Calculated properties

With HSE06, we obtain for a (001)-oriented surface of Rb2MnCu2Te4 in C2/m (9.6 Å thick film) a net magnetic moment μ of 0.39 Bohr magnetons per atom.

With optPBE-vdW, we obtain for V substituting for Cu in Cu3AsS4 in P-43m (1 in 12) (remark: doubtful: it includes the strain energy of another functional's geometry) a substitution energy E_sub of -1.83 eV.